Within r²SCAN, CrRh9Pt2 (P4/mmm) is found to have a formation energy from the elements of -0.1 eV/atom. Ac3InO6 (Cmc2_1) was studied in r²SCAN, where its average Bader volume per In atom equals 16.2 Å³, its average Bader volume per Ac atom equals 22.2 Å³ and its average Bader volume per O atom equals 16.4 Å³.